DFT results

Ce-alloyed polar Pca2₁ Hf<sub>0.5</sub>Zr<sub>0.5</sub>O<sub>2</sub> with Ce on 18.8% of cation sites, fully relaxed, one Hf<sub>13</sub>Zr<sub>13</sub>Ce<sub>6</sub>O<sub>64</sub> SQS, uniform switching through the tetragonal P4_2/nmc structure / r2SCAN+rVV10 (remark: this method missed its lab check; real films switch at far lower fields) / intrinsic coercive field from the path's steepest slope (forward): 6.9 MV/cm / intrinsic coercive field from the path's steepest slope (backward): 6.4 MV/cm
HF-assisted hydrolysis of the Si–Si bond in the silicon cluster model Si(SiH<sub>3</sub>)F<sub>2</sub>-SiH<sub>3</sub> in aqueous solution, extra explicit waters: 3, etchant: 1 M, mechanism: associative / r2SCAN-D4/SMD//B3LYP-D4 (remark: this method missed its lab check) / Gibbs energy of the reactant complex relative to the separated reactants (25 °C): 29.5 kJ/mol / Gibbs energy of the first transition state relative to the separated reactants (Si-O forms and H transfer, 25 °C): 47.8 kJ/mol / Gibbs energy of the first intermediate relative to the separated reactants (adduct, 25 °C): 33.6 kJ/mol / Gibbs energy of the second transition state relative to the separated reactants (Si-Si breaks, 25 °C): 89.5 kJ/mol / Gibbs energy of the second intermediate relative to the separated reactants (with the bond broken and a new group on the center, 25 °C): 66.9 kJ/mol / Gibbs energy of the third transition state relative to the separated reactants (4 H transfers, 25 °C): 62.8 kJ/mol